{"formula": "KIBr2", "sg": "P63/mmc", "xc": "M08-HX", "theoretical band gap [eV]": 5.48}
{"formula": "Cu2CdGeS2Te2", "sg": "Fmm2", "case": "uniaxial strain ∥ [001]: -0.75%", "xc": "DFT (PBEsol)", "theoretical band gap [eV]": 0.00}
{"formula": "HfTaSnTe6", "sg": "P3m1", "case": "uniaxial strain ∥ [11-20]: +1%", "xc": "HSE06+D3(BJ)", "theoretical band gap [eV]": 0.00}
{"formula": "FeCoPb", "sg": "P63/mmc", "xc": "TPSS", "theoretical band gap [eV]": 0.00}
{"formula": "Co5Al4", "sg": "I4/mmm", "case": "under biaxial strain of -3% in the (001) plane", "xc": "DFT (PBEsol)", "theoretical band gap [eV]": 0.00}
{"formula": "SnPbMg2Se2Te2", "sg": "P3m1", "case": "under biaxial strain of -1% in the (0001) plane", "xc": "DFT (PBEsol)", "theoretical band gap [eV]": 0.82}
{"formula": "NbPd", "sg": "P4/nmm", "xc": "HISS", "theoretical band gap [eV]": 0.00}
{"formula": "Ir2Rh4Al3Cd3", "sg": "Pmmm", "case": "on the lattice of Ir2Rh4Al3Ga3", "xc": "HSE03+SOC", "theoretical band gap [eV]": 0.00}
{"formula": "RhPdIn2", "sg": "P4/mmm", "case": "P4/mmm-type order, 67% pairs of dissimilar atoms", "xc": "hybrid DFT (HSE06)", "theoretical band gap [eV]": 0.00}
{"formula": "ordered Ta1.5Nb0.5O3", "sg": "P-1", "xc": "r²SCANh", "theoretical band gap [eV]": 0.95}
{"formula": "C9H7As3", "sg": "P-1", "case": "at 4 GPa", "xc": "CAM-B3LYP", "theoretical band gap [eV]": 3.43}
{"formula": "TaPt2Al3", "sg": "P4/mmm", "xc": "hybrid DFT (HSE06)", "theoretical band gap [eV]": 0.00}